Task: estimate the PBE0-D3(BJ) result for gaseous [NbBr5]2.
Answer: smallest Nb-Br interatomic distance, central atom to ligand 2.412 Å, maximum centre–ligand Nb–Br bond distance 2.715 Å, intrinsic atomic orbital charge on the central Nb 1.05 e, Bader charge of the central Nb atom 2.19 e and interatomic distance between the two central atoms 4.191 Å

Q: What does ωB97X-D3(BJ) give for gaseous NbBr5 (name: niobium pentabromide)?
A: The shortest Nb–Br bond length (central atom to ligand) is 2.401 Å, the longest centre–ligand distance r_max(Nb–Br) is 2.450 Å, the smallest Br–Nb–Br bond angle is 90 degrees and the widest Br–Nb–Br angle is 180 degrees.